Crystal; Space group; System; Theory; Remark; Result
WIrRh; P21/m; (010) surface, 6.5 Å film; DFT-r2SCAN; -; DOS near EF (about ±0.2 eV) 1.121 states/eV per atom
TiW2; I4/mmm; (110) surface, 11.1 Å film; DFT-HSE06; -; DOS near EF (about ±0.2 eV) 0.643 states/eV per atom
LaNiGe; P4/nmm; (100) surface, 6.3 Å film; DFT-PBEsol; -; DOS near EF (about ±0.2 eV) 1.026 states/eV per atom
Pd7GaAs2; #139; -; r2SCAN+SOC; -; DOS near EF (about ±0.2 eV) 0.359 states/eV per atom
Fe2Co3; #166; -; DFT (LDA); not the ground state; "DOS near EF (about ±0.2 eV) 1.596 states/eV per atom; spin polarization around the Fermi energy -4.22 %; largest local magnetic moment (spin contribution) 1.653 μ_B"
Hf3Te2; #139; 2D slab, 3L; vdW-DF3-opt2; -; DOS near EF (about ±0.2 eV) 0.555 states/eV per atom
Y3PTe2; #164; -; SCAN+rVV10; -; DOS near EF (about ±0.2 eV) 0.433 states/eV per atom
SnPtGe; #216; (110) facet, 8.8 Å slab; WC; -; DOS near EF (about ±0.2 eV) 0.324 states/eV per atom